First-principles data

Calculations on CsNaMnO2 (Cccm) with r2SCAN meta-GGA yield a largest single-site spin moment (m_max) of 4.330 μB.

Calculations on MoZr2Se6 (C2/m) with HSEsol (remark: not the ground state) yield a largest single-site spin moment (m_max) of 1.547 μB.

Calculations on Na3CoP2O8 (C2/c) with PBE+U yield a largest single-site spin moment (m_max) of 3.130 μB.

With HSE06 hybrid DFT, we obtain for Ca6MnN5 (P63/mcm) (magnetic ordering: ferromagnetic) a largest single-site spin moment (m_max) of 2.023 μB.